First-principles data

r2SCAN+rVV10 predicts that the reaction Sb(CH3)3(g) → Sb(CH3)2* + CH3* (dissociative adsorption) at two neighbouring rebonded atoms at a step's foot (bare Si and bare Si) on otherwise H-covered Si(001)-(2×1) with SB steps (rebonded) (in-plane supercell area 4.73 nm²) has a zero-point correction to the activation barrier (from the adsorbed state) of -0.06 eV, a zero-point correction to the transition-state energy (relative to the separated reactants) of -0.01 eV, a zero-point correction to the adsorption energy before reaction of 0.05 eV and a zero-point correction to the reaction energy (from the separated reactants to the product) of 0.06 eV. r2SCAN+rVV10 predicts that the etch step (*Ge)2(*GeH)Si(OH) + HF(g) → (*Ge)2(*GeH)SiF + H2O(g) (HF replacing OH) on (100) surface of Si0.5Ge0.5 whose dimers each carry OH on silicon and H on germanium, on alternate sides of the row (at the Si atom initially bonded to one O (1.66 Å) and three Ge (2.39, 2.39, 2.46 Å), 1.66 Å bond cleaved, 1.22 nm² surface cell) (remark: one random arrangement of the alloy) has a zero-point correction to the activation barrier (from the adsorbed state) of -0.02 eV, a zero-point correction to the transition-state energy (relative to the separated reactants) of 0.07 eV, a zero-point correction to the adsorption energy before reaction of 0.08 eV and a zero-point correction to the reaction energy (from the separated reactants to the separated products) of 0.03 eV. r2SCAN+rVV10 gives the reaction O-H* + (O)2Zr(C5H5)(NMe2)* → (O)3Zr(C5H5)* + HNMe2 (later ligand exchange; following O-H* + ZrCp(NMe2)3 → O-Zr(C5H5)(NMe2)2* + HNMe2 and then O-H* + O-Zr(C5H5)(NMe2)2* → (O)2Zr(C5H5)(NMe2)* + HNMe2; the grafted Zr is bonded to three O of the surface) on hydroxylated monoclinic ZrO2(-111), with 4.5 bridging OH per nm² (1.33 nm² cell) a zero-point correction to the activation barrier of -0.11 eV and a zero-point correction to the reaction energy (to the separated products) of -0.02 eV. r2SCAN+rVV10 gives the reaction (O)2Sn(NMe2)2* + H2O → (O)2Sn(NMe2)(OH)* + HNMe2 (co-reactant's ligand exchange; following O-H* + Sn(NMe2)4 → O-Sn(NMe2)3* + HNMe2 and then O-H* + O-Sn(NMe2)3* → (O)2Sn(NMe2)2* + HNMe2; the grafted Sn is bonded to two O of the surface) on hydroxylated rutile SnO2(110) with 4.7 terminal OH and 4.7 μ-OH per nm² (in-plane supercell area 1.29 nm²) (remark: sensitive to the slab's thickness; the starting fragment isn't quite the equation's) a zero-point correction to the activation barrier (from the adsorbed state) of -0.12 eV, a zero-point correction to the transition-state energy (relative to the separated reactants) of 0.01 eV, a zero-point correction to the adsorption energy before reaction of 0.13 eV and a zero-point correction to the reaction energy (from the separated reactants to the separated products) of 0.05 eV. r2SCAN+rVV10 predicts that the etch step PF3(g) → F (on 1 Hf) + PF2 (on 1 O) (PF3 breaking its P-F bond) on pristine amorphous HfO2 surface (1.19 nm² slab cell) (remark: one patch of a glass that a learned potential made) has a zero-point correction to the activation barrier (from the adsorbed state) of -0.02 eV, a zero-point correction to the transition-state energy (relative to the separated reactants) of 0.00 eV, a zero-point correction to the adsorption energy before reaction of 0.02 eV and a zero-point correction to the reaction energy (from the separated reactants to the product) of 0.02 eV. r2SCAN+rVV10 gives the reaction SiMe3* → SiMe2* + Me* (further dissociation; following SiMe3(NMe2) → SiMe3* + NMe2*; the grafted Si is bonded to one Pt of the surface) on pristine Pt(111) surface (in-plane supercell area 1.07 nm²) (remark: its electronic state is in doubt) a zero-point correction to the activation barrier (from the start of the path) of -0.04 eV. r2SCAN+rVV10 gives the reaction O-H* + AlMe2(OiPr) → O-AlMe(OiPr)* + CH4 (first ligand exchange) on α-cristobalite SiO2(101) with single silanols (one OH per surface Si) at 4.9 per nm² (in-plane supercell area 1.63 nm²) a zero-point correction to the activation barrier (from the adsorbed state) of -0.11 eV, a zero-point correction to the transition-state energy (relative to the separated reactants) of -0.07 eV, a zero-point correction to the adsorption energy before reaction of 0.04 eV and a zero-point correction to the reaction energy (from the separated reactants to the separated products) of 0.03 eV. r2SCAN+rVV10 predicts that the reaction Hf(NMe2)3* → Hf(NMe2)2* + NMe2* (further dissociation; following Hf(NMe2)4 → Hf(NMe2)3* + NMe2*; the grafted Hf is bonded to one N of the surface) on TiN(100) surface without adsorbates (in-plane supercell area 1.16 nm²) (remark: its electronic state is in doubt) has a zero-point correction to the activation barrier of -0.05 eV.